Formula & Symmetry & Method & Remark & Compression modulus [GPa] & observed \\
\hline
ordered Hf0.5Zr0.5N & C2/m & PET-OMAD-S (machine-learned potential) & - & 253 & - \\
InGaSe2 & P-3m1 & MACE-MPA-0+D3(BJ) (machine-learned potential) & - & 33 & - \\
AgMg & R-3m & EAM (force field) & doubtful: it relaxed to a cell whose proportions differ from the given one's by over 8% & 64 & AgMg (beta', Pm-3m): bulk modulus = 64.8 GPa (single crystal, 350 K, from single-crystal elastic constants) \\
ZrHf6C7 & R-3m & PET-MAD-S 1.6 (machine-learned potential) & - & 217 & - \\
NiPdCo & P3m1 & PBE & - & 184 & - \\
Al2AsSb & R3m & PBE & - & 56 & - \\
NbScSi2 & Pmc2_1 & PET-OMAD-S (machine-learned potential) & - & 138 & - \\
WSnHfGeO8 & Imm2 & SevenNet-l3i5 (machine-learned potential) & - & 199 & - \\
In3TeSeS & P3m1 & PET-OMat-S (machine-learned potential) & - & 41 & - \\
ordered Mg0.25Zn0.75O & P-43m & rigid-ion Morse (force field) & - & 143 & - \\
RuVTiC & P-3m1 & PET-OMAD-S (machine-learned potential) & - & 238 & - \\
AgCo3 & Pmmn & EAM (force field) & - & 159 & - \\